Q: What does DFT (LDA) give for W substituting for Sn in fluorite-type PtSn2 [Fm-3m] (1 in 16)?
A: The density of states within about 0.4 eV of the Fermi level is 0.439 states/eV per atom.

Q: What does DFT-r2SCAN give for SrSb2 [P21/m]?
A: The volume is 32.6 Å³ per atom.

Task: estimate the HISS result for a (100)-oriented surface of CaNi2In2 [I4/mmm] (4.3 Å thick).
Answer: calculated band gap 0.00 eV

Task: estimate the r2SCAN+SOC result for a (100)-oriented surface of La2AgCu [Pmn21] (9.4 Å thick).
Answer: calculated band gap 0.00 eV

Q: What does DFT-PBEsol give for CuAgP2Se2 [Pmc21]?
A: The density of states within about 0.4 eV of the Fermi level is 0.214 states/eV per atom and the energy of mixing from CuPSe and AgPSe in the Pnma structure is 16.58 meV/atom.

Q: What does DFT-r2SCAN give for a (110)-oriented surface of Hf2RuRh [Fm-3m] (9.1 Å thick)?
A: The work function is 4.32 eV.

Task: estimate the M05 result for In4Al3As4Sb3 [Imm2].
Answer: calculated widest gap near the Fermi level 1.404 eV and calculated gap between filled and empty levels 1.404 eV

Q: What does r2SCAN+rVV10 give for orthorhombic Cd2SnO4?
A: The formation energy is -1.62 eV per atom.

Q: What does DFT-r2SCAN give for a (111)-oriented surface of Sr2Ca6Ir [Fm-3m] (6.5 Å thick)?
A: The mean distance to the nearest neighbour is 3.017 Å, the distance between the film's outermost nuclei is 3.302 Å and the shortest distance between two atoms is 2.741 Å.

Q: What does DFT-r2SCAN give for SrY2F8 [C2/m]?
A: The volume is 13.2 Å³ per atom.

Task: estimate the BEEF-vdW result for a (001) surface slab of ScNbGe (thickness ≈ 7 Å, indices referred to the ordered cell).
Answer: work function 2.74 eV

Task: estimate the MACE-MPA-0 (machine-learned potential) result for a neutral N_i center in HfNb2VN4 [P3m1] (32-atom simulation cell, with respect to the elemental phases).
Answer: formation energy 3.43 eV